With SCAN, we obtain for BaSrHfTiO6 in I-4 (remark: doubtful: it includes the strain energy of another functional's geometry) an energy of mixing from BaSrHf2O6 and BaSrTi2O6 in the I-42m structure of 4.691 meV/atom.